First-principles data

Calculations on the initial uptake of MoO2Cl2 with no inhibitor on Si(110), with one H on each top Si atom versus amorphous HfO2 with 6.7 OH per nm² (gas-phase precursor at a pressure of 10 Pa) with transition-state theory on rev-vdW-DF2//r2SCAN+rVV10 (no better than guessing on published processes) (remark: this method missed its lab check on sticking probabilities; first steps on ideal surfaces, not a film's selectivity; one patch of a glass that a learned potential made; this approach missed its lab check on selectivity; uptake on H-terminated Si(110) is rough) yield a log10 of the uptake rate on H-terminated Si(110) over that on HfO2 (550 °C) of -8.4.